1. Cs2LiAgThO4 (space group Cm): PBEsol calculated band-gap energy 2.6 eV
2. ordered ZrS0.75Se0.25Te (space group No. 156), in the Sn4S3SeTe4 lattice: rVV10 (remark: doubtful: the gap is so narrow that the bands may be crossed or inverted) calculated band-gap energy 0.0 eV
3. SrPt2In2 (space group No. 139): BLYP calculated band-gap energy 0.0 eV
4. IrAsTe (space group No. 31), +2% (100) biaxial strain, out-of-plane dimension fixed: optB86b-vdW calculated band-gap energy 0.0 eV